Formula; Space group; Theory; Basal-plane ρλ [10⁻¹⁶ Ω m²]; ρλ along the c-axis [10⁻¹⁶ Ω m²]
AlB2-type vanadium diboride; P6/mmm; GGA-PBE; 7.785; 6.269